DFT results

a single Mo adatom on Cu(110) under 3% of biaxial compression by r²SCAN+rVV10 (remark: the adatom is metastable, as it's lower once it enters or rearranges the surface; the adatom is partly embedded, or the surface buckles under it) -> energy change on exchange with a surface atom -0.016 eV
Ru monomer on Mo(110) with a quarter of the first-layer atoms replaced by Zn by r²SCAN+rVV10 (remark: the added element's arrangement is assumed) -> energy change on exchange with a surface atom -0.779 eV
Mo monomer on W(110) with a quarter of the first-layer atoms replaced by Au by r²SCAN+rVV10 (remark: the added element's arrangement is assumed) -> energy change on exchange with a surface atom -1.635 eV